Simulation summary

[DFT-PBEsol] vacancy-compensated Al-doped Pca2₁ ZrO2, Al on 6.25% of cation sites and vacancies on 1.56% of O sites, (111) layer under equibiaxial strain of -1%, one Zr30Al2O63 special quasi-random cell, domain-wall-free switching with interchange of spacer and polar sublayers (remark: the same calculation in r2SCAN+rVV10 missed its lab check; the polar phase is strongly distorted; real films switch at far lower fields): intrinsic switching field from the maximum slope of the energy path, forward = 4.1 MV/cm, intrinsic coercive field from the maximum slope of the switching path, backward = 2.1 MV/cm
[rev-vdW-DF2] Ru(Me-amd)2(CO) adsorbed on Al-terminated RuAl(100), Me-amd: N,N'-dimethylacetamidinate: nearest surface Al distance from adsorbate Ru = 2.55 angstrom, nearest surface Al distance from adsorbate N = 1.97 angstrom, r_max(C–N), adsorbate-internal bonds = 1.48 angstrom, internal C-C bond length of the adsorbate = 1.51 angstrom, r_max(Ru–N), adsorbate-internal bonds = 2.44 angstrom, r_max(Ru–C), adsorbate-internal bonds = 2.12 angstrom